Calculated properties

- NOBF4 (space group P2_12_12_1): r2SCAN+D3 bulk modulus 26 GPa
- tsumoite (BiTe): r2SCAN+D4 bulk modulus 29 GPa
- ZnAg2SiO4 (space group P2_1): r²SCAN bulk modulus 74 GPa
- Rb2KBa2W2O12As (space group P-1): r²SCAN bulk modulus 27 GPa
- TaC (space group P63/mmc): PBEsol bulk modulus 345 GPa [experiment: TaC (Fm-3m): bulk modulus 330 GPa (298 K, isothermal)]
- Al2CoCu3O6 (space group P6_3/mcm): r2SCAN+U bulk modulus 190 GPa
- Cu (space group Fm-3m): r²SCAN bulk modulus 163 GPa [experiment: bulk modulus 137 GPa (fcc, 298 K)]
- Pb2MoO4 (space group Pc): r2SCAN+U bulk modulus 31 GPa
- PdCa2Si (space group P2_1/m): r²SCAN bulk modulus 49 GPa
- AlLa2Br3 (space group P-3m1): r²SCAN bulk modulus 17 GPa
- Ni6Mg4Ge2AsO16 (space group C2/m): r²SCAN bulk modulus 176 GPa
- LiHg2 (space group P6222): r²SCAN bulk modulus 35 GPa
- NbLi3O4 (space group I-42m): r2SCAN+U bulk modulus 65 GPa
- Ge4O3F9 (space group R3): r2SCAN+rVV10 bulk modulus 54 GPa
- RhAc2PrO7 (space group Cmcm): r²SCAN bulk modulus 118 GPa
- CoTa4Si (space group I422): r²SCAN bulk modulus 228 GPa
- half-Heusler CoVGe: r²SCAN bulk modulus 194 GPa
- Ge2AsSe (space group R-3m): r²SCAN bulk modulus 72 GPa
- PdBe4Al (space group F-43m): r²SCAN bulk modulus 151 GPa
- Cu3GeTaNb2O11 (space group C2/c): r²SCAN bulk modulus 204 GPa
- CrMn5Al2Si10 (space group P2): r²SCAN bulk modulus 179 GPa
- Ti3O4 (space group I4_1md): r2SCAN+U bulk modulus 176 GPa
- GeSiAs2 (space group R3m): r2SCAN+rVV10 bulk modulus 38 GPa
- BiTe2 (space group C2/m): r2SCAN+rVV10 bulk modulus 29 GPa
- Mo2V (space group P-3m1): r²SCAN bulk modulus 250 GPa
- HfHgF6 (space group R-3): r²SCAN bulk modulus 11 GPa
- Mo2Ca3O7 (space group Cc): r2SCAN+U bulk modulus 155 GPa
- Ag2GaNbO10As2 (space group Pna2_1): r2SCAN+rVV10 bulk modulus 65 GPa
- BaS8 (space group C2): r²SCAN bulk modulus 15 GPa
- Ta4InSnB4 (space group P-6m2): r²SCAN bulk modulus 196 GPa
- LaI3 (space group R-3c): r²SCAN bulk modulus 12 GPa
- In3ZnN4 (space group P-43m): r2SCAN+rVV10 bulk modulus 141 GPa